Calculated properties

HfZrW2Mo2 (space group Imm2) was studied in r²SCAN, where its density of states within about 0.2 eV of the Fermi level equals 0.447 states/eV per atom. Within PBE, Mg2NbGeO6 (space group R3, rhombohedral) is found to have a density of states within about 0.2 eV of the Fermi level of 0.461 states/eV per atom.